{"compound": "RuTeSe", "space_group": "Pmn21", "method": "PET-OMat-S (machine-learned potential)", "formation enthalpy [eV/atom]": -0.34}
{"compound": "kesterite Cu2ZnSnSe4", "space_group": "I-4", "method": "PET-OMAD-S (machine-learned potential)", "formation enthalpy [eV/atom]": -0.37, "expt.": "formation enthalpy = -391.91 kJ/mol (298 K, calorimetry from elements)"}
{"compound": "Ca4As2ClI", "space_group": "R-3m", "method": "PBEsol", "formation enthalpy [eV/atom]": -1.59}
{"compound": "Ga4PAs2Sb", "space_group": "Amm2", "method": "PET-OMAD-S (machine-learned potential)", "formation enthalpy [eV/atom]": -0.25}
{"compound": "hexagonal Ti2RuMoN4", "space_group": "P-6m2, No. 187", "method": "OFR2", "formation enthalpy [eV/atom]": -0.91}
{"compound": "LaCoNiGa5", "space_group": "Imm2", "method": "WC", "remark": "doubtful: it includes the strain energy of another functional's geometry", "formation enthalpy [eV/atom]": -0.53}
{"compound": "CuAgAl2O4", "space_group": "I-4", "method": "r²SCAN+D3(BJ)-ATM", "formation enthalpy [eV/atom]": -2.07}
{"compound": "Pd2AuSn2", "space_group": "P-3m1", "method": "r2SCAN", "formation enthalpy [eV/atom]": -0.37}